Formula	Space group	Case	Functional	Remark	Average outward displacement of the defect's nearest neighbors [Å]	Maximum displacement of a host atom from its unrelaxed position [Å]
FrKAu4P2	I-4m2	neutral Fr vacancy, 32-atom cell	r2SCAN	-	-0.158	0.795
Ti₂SiN	P6₃/mmc	neutral Ti-site vacancy, supercell size: 32 atoms	r2SCAN	-	0.052	0.110
Nb₂IrCo₃	P6₃/mmc	neutral Nb-site vacancy, supercell size: 36 atoms	r2SCAN	doubtful: the cells may be in different spin or electronic states, so their differences needn't come from the stated change	-0.047	0.212
Hf₃Zr₃CoSb₂	P6̄2m	neutral Zr-site vacancy, supercell size: 27 atoms	r2SCAN	-	-0.013	0.083
Pt₃Pd₄Au	C2/m	neutral antisite Au on the Pt sublattice (next to 8 Pd and 4 Pt), supercell size: 32 atoms	r2SCAN	-	0.021	0.047
Sn₂Si₅C₂Ge₅	P1	neutral antisite Ge on the Sn sublattice (next to 4 Ge), supercell size: 28 atoms	r2SCAN	-	-0.142	0.170
La₄RhPd	P4/mcc	neutral La-site vacancy, supercell size: 24 atoms	r2SCAN	-	0.184	0.957
VRu₂Zn	Fm3̄m	neutral Ru-site vacancy, supercell size: 32 atoms	r2SCAN	-	-0.069	0.164